Calculated properties

HSE predicts that a C substitutional on O next to an Y substitutional on Hf (C_{O}–Y_{Hf}) in o-hafnium oxide in Pca2₁ (in its lowest form at each charge) (remark: the supercell may bias an open shell's anisotropy; its two charges lie on unlike sites or axes; a charge isn't stable at this strain; not checked against measurements) has a transition level above the valence band top at -2% biaxial strain in the (001) plane (+1/0) of 3.549 eV and a transition level above the valence band top at -1% strain under uniaxial stress along [100] (+1/0) of 3.394 eV. HSE predicts that a Fe substitutional on Sn (Fe_{Sn}) in rutile tin dioxide in P4₂/mnm (in its lowest form at each charge) (remark: the supercell may bias an open shell's anisotropy; it may have changed its form; not checked against measurements) has a transition level above the valence band top at -2% biaxial strain in the (001) plane (0/-1) of 1.147 eV. HSE predicts that a Sn substitutional on Ga next to the N vacancy (Sn_{Ga}–V_{N}) in gallium nitride (in its lowest form at each charge) (remark: it may have changed its form; not checked against measurements) has a transition level above the valence band top at -2% biaxial strain in the (001) plane (+1/0) of 2.574 eV.